Calculated properties

Task: estimate the r2SCAN meta-GGA result for ScZr2Ni2 (No. 12).
Answer: ⟨V_Bader⟩(Sc) 13.4 Å^3, ⟨V_Bader⟩(Zr) 17.9 Å^3 and ⟨V_Bader⟩(Ni) 20.1 Å^3

Task: estimate the r²SCAN+rVV10 result for C22H36CdN6O10S4 (No. 2).
Answer: ⟨q_Bader⟩(N) -0.55 e, ⟨q_Bader⟩(H) 0.07 e, ⟨q_Bader⟩(Cd) 1.13 e, ⟨q_Bader⟩(C) 0.35 e, ⟨q_Bader⟩(O) -0.80 e and ⟨q_Bader⟩(S) -0.03 e

Q: What does r2SCAN meta-GGA give for NaAlMo2O8 (No. 15)?
A: The conduction-band density-of-states effective mass is 5.7 m₀, the effective conduction band density of states (300 K) is 3.4e+20 per cm³, the E_CB2 − E_CB1 is 0.08 eV, the hole eff. mass is 6.2 m₀, the m*_DOS,h is 6.1 m₀ and the effective density of states in the valence band at 300 K is 3.8e+20 per cm³.

Task: estimate the r²SCAN+rVV10 result for K3BiCl6 (P21/c).
Answer: occupied Cl 3p band centre relative to the VBM -1.38 eV

Task: estimate the r2SCAN meta-GGA result for MnFeGa (No. 62).
Answer: ⟨V_Bader⟩(Mn) 12.0 Å^3, ⟨V_Bader⟩(Fe) 12.9 Å^3 and ⟨V_Bader⟩(Ga) 14.4 Å^3

Task: estimate the r2SCAN meta-GGA result for CaMgSi2P4 (No. 82).
Answer: enthalpy of formation -0.61 eV per atom

Q: What does r2SCAN meta-GGA give for YFeC (No. 74)?
A: The fractional change in magnetic moment per fractional change in volume is 1.76 and the bulk modulus (K) is 101 GPa.

Task: estimate the r2SCAN meta-GGA result for PdSi64 (No. 215).
Answer: mean atomic volume 20.0 A^3/atom

Q: What does r2SCAN meta-GGA give for PbZrO4 (No. 109)?
A: The ⟨V_Bader⟩(Pb) is 13.8 Å^3, the ⟨V_Bader⟩(Zr) is 10.2 Å^3 and the ⟨V_Bader⟩(O) is 14.2 Å^3.

Q: What does r2SCAN meta-GGA give for Ni15AlSi4 (No. 123)?
A: The product of resistivity and electron mean free path along the least favourable axis is 39.1 ×10⁻¹⁶ Ω m² and the current spin polarization is 16 %.

Task: estimate the r²SCAN+rVV10 result for KTcCl3 (No. 15).
Answer: potassium 3p occupation number per atom 6.0, occupied K 3p band centre relative to the VBM -13.56 eV, technetium 4d occupation number per atom 5.7, occupied Tc 4d band centre relative to the VBM -2.90 eV, chlorine 3p occupation number per atom 5.5 and occupied Cl 3p band centre relative to the VBM -3.80 eV

Q: What does r2SCAN meta-GGA give for CeZnSi (P-6m2)?
A: The NN Zn–Si separation is 2.41 Å and the NN Ce–Si separation is 3.23 Å.